With PBEsol, we obtain for ZnMn2CdTe4 [Cm] a shortest Cd–neighbor distance in the first coordination shell of 2.806 Å and a largest Cd–ligand distance in the first coordination shell of 2.813 Å.